B2 YbMg
functional: r²SCAN
Bader partial charge averaged over Yb sites: 0.83 e
Bader partial charge averaged over Mg sites: -0.83 e

Ti$_4$Ni$_2$Ga$_5$ (space group No. 10)
functional: r²SCAN
Bader partial charge averaged over Ti sites: 1.24 e
Bader partial charge averaged over Ni sites: -1.05 e
Bader partial charge averaged over Ga sites: -0.58 e